Within PET-OMAD-S (machine-learned potential), a (10-10) slab of zirconium copper arsenide (Zr6CuAs2) [No. 189] (19.2 Å film) is found to have a surface energy per unit area of 1.68 J/m^2.
Within vdW-DF-cx, a (0001) slab of MoPt3Pd3 intermetallic [No. 176] (9.0 Å film) (remark: doubtful: it includes the strain energy of another functional's geometry) is found to have a surface energy per unit area of 2.20 J/m^2.
Within optPBE-vdW, HgAg2GeS2Se2(110) [No. 42] (14.4 Å film) (remark: doubtful: it includes the strain energy of another functional's geometry) is found to have a surface energy per unit area of 0.49 J/m^2.
A (100) slab of yttrium palladium silicide (YPd2Si) [No. 62] (10.9 Å film) was studied in PBEsol, where its surface energy per unit area equals 1.85 J/m^2.
Within rev-vdW-DF2, the (10-10) surface of ScZrIn [P63/mmc] (17.3 Å film) (remark: doubtful: it includes the strain energy of another functional's geometry) is found to have a surface energy per unit area of 1.52 J/m^2.
Within HSE06, a (100) slab of strontium sulfide (SrS3) [No. 41] (10.1 Å film) is found to have a surface energy per unit area of 0.28 J/m^2.
A (10-10) slab of Sc4RuCu2Ga intermetallic [No. 166] (5.3 Å film) was studied in PBEsol, where its surface energy per unit area equals 1.72 J/m^2.
Within HSE06, InNaSi2O6 clinopyroxene(001) (7.7 Å film) is found to have a surface energy per unit area of 1.28 J/m^2.
Within r2SCAN, a (100) slab of barium silver copper antimonide (BaAgCuSb2) [No. 129] (4.7 Å film) is found to have a surface energy per unit area of 0.60 J/m^2.
Within r2SCAN+rVV10, a (110) slab of YSc2Cu intermetallic [No. 63] (4.2 Å film) is found to have a surface energy per unit area of 1.47 J/m^2.
A (001) slab of strontium iridium silicide (SrIrSi) [No. 198] (12.9 Å film) was studied in r2SCAN+D3(BJ), where its surface energy per unit area equals 1.28 J/m^2.
Within HSE06, the (11-20) surface of La2PtAl [R3m] (11.3 Å film) (remark: doubtful: it includes the strain energy of another functional's geometry) is found to have a surface energy per unit area of 1.08 J/m^2.